Computed values

(2×1)-reconstructed Si(100) surface with each dimer atom capped by one F, I atom (bonded to Si of the surface) of reacted SiH2I2 (split into FH2ISi (with F from the slab, with no bond to the surface) and I (on Si)), surface coverage 0.85 nm⁻² by HSE06 ΔSCF on r²SCAN+rVV10 geometries (remark: not checked against measurements; other products may be lower) -> I 3d5/2 binding energy shift relative to I bonded to Si in gas-phase SiH2I2 -0.86 eV
tetragonal Ru2Al3 intermetallic (#139), vacancy-mediated migration of Co, substitutional on the Al site, paired with V_Al by RPBE on r²SCAN geometries (remark: not checked against measurements; an upper bound; activation energies built on it missed their lab check) -> migration barrier within the (001) plane 0.89 eV, upper bound on the migration barrier for three-dimensional diffusion 2.87 eV, highest saddle-point energy for solute jumps, relative to the most stable solute–vacancy pair 0.42 eV
4H-SiC, As-H pair (As_Si–H_i), at the k site of the Si sublattice, magnetization 1 μB (charge state +1) and 0 μB (charge state 0), metastable geometry in charge state +1 by HISS (remark: one charge is never the lowest (negative U); such values missed their lab check) -> photoluminescence linewidth at 0 K for recombination of a conduction-band electron with the defect in charge state +1 0.55 eV
monoclinic ZrO2 (#14), Al-Cl pair (Al_Zr–Cl_O), charge -1, spin 1/2, on the O site with 3 Zr at a mean 2.09 Å, about C1 symmetry, nucleus: Al with 5 O at 1.82 to 2.03 Å and 1 Cl at 2.33 Å, part of the defect, 4.64 Å from the atom with the most spin by HSE06 hybrid DFT -> site spin magnetisation (Voronoi-cell integration) 0.000 electrons
amorphous 1:4:1 indium-gallium-zinc oxide, In atom (bonded to 5 O; 3.58 Å from the defect) at interstitial H (charge -1; as H on metal; nearest metals Ga at 1.7 Å, Ga at 1.8 Å, Ga at 2.7 Å, Ga at 2.9 Å and Zn at 3.2 Å) by HSE06 on r²SCAN geometries (remark: such values missed their lab check, which had only other elements; a learned potential made the glass; usually not the lowest form at this charge) -> ¹¹⁵In nuclear quadrupole coupling constant (C_Q) 287 MHz
α-cristobalite SiO2(101) with 4.9 Q3 silanols per nm², etch step (*O)SiF3 + HF(g) + NH3(g) → *OH + NH3(g) + SiF4(g) (HF breaking the last Si-O back bond, with NH3 as the proton's relay; once the site has reacted with 2 HF), 1.63 nm² supercell by transition-state theory on ωB97M-V//r²SCAN+rVV10 (remark: r2SCAN+rVV10 missed its lab check on barriers; a higher saddle may lie on the way; a lower path may exist; the products lie above the transition state) -> log10 of the kinetic constant in s⁻¹ for the adsorbed molecule passing over the barrier at 25 °C -0.6, log10 of the kinetic constant in s⁻¹ for the adsorbed molecule passing over the barrier at 250 °C 5.3, log10 of the kinetic constant in s⁻¹ for the adsorbed molecule passing over the barrier at 600 °C 8.5
surface reaction AlH(CH3)2(ads) + RuCl2(CO)3(ads) → AlH(CH3)2Cl(ads) + RuCl(CO)3(ads) on Al/Ru-terminated RuAl(110) by rev-vdW-DF2 (remark: this method puts whole depositions too far uphill) -> reaction energy for separately adsorbed reactants and products -0.24 eV
C2H4 adsorbed on Si0.5Ge0.5(100) with OH on the Si and H on the Ge of each dimer, on alternate sides of the row, intact molecule, surface coverage 0.82 nm^-2 by ωB97M-V//r²SCAN+rVV10 (remark: not checked against measurements; one random arrangement of the alloy; at best metastable, as a reacted form is lower in r2SCAN+rVV10) -> adsorption energy (negative if bound) -0.32 eV
RuSi (Pm-3m), in uniaxial strain normal to (100), lateral lattice held by r2SCAN meta-GGA (remark: run without spin, though a magnetic state lies lower at the highest stress) -> frequency of the softest non-translational phonon mode in a small supercell under 6% tensile strain (negative values denote imaginary modes) 2.59 THz, frequency of the softest non-translational phonon mode in a small supercell under 9% tensile strain (negative values denote imaginary modes) 0.63 THz
gaseous S(OiPr)2⁻, doublet, anion of: diisopropoxosulfur by ωB97X-D3(BJ) -> ZPE 5.307 eV
SiCl3I(ads) → SiCl2I(ads) + Cl(ads) on C54-TiSi2(131) (Si/Ti termination, a < b < c) by harmonic transition-state theory on r²SCAN+rVV10//rev-vdW-DF2 (remark: the same calculation in rev-vdW-DF2 missed its lab check on barriers; it probably has a faster way to split; further bonds break past the saddle) -> log10(k_rev/s⁻¹) at 300 °C, per site at unit coverages -2.5, log₁₀ of the surface reaction probability per collision from the gas phase at 300 °C 0.0
clean Ir(111), band of the bend of CH bonded to two C and Co (the 6th highest in wavenumber of 6 such; 4 modes per cell) at the reacting site after the step CoCp(CO)2 → Co(C5H5)(CO)* + CO*, 1.0 nm² surface cell by DFT (PBEsol) (remark: not checked against measurements; the product may have lower forms) -> surface-normal component of the infrared intensity per cell 28 km/mol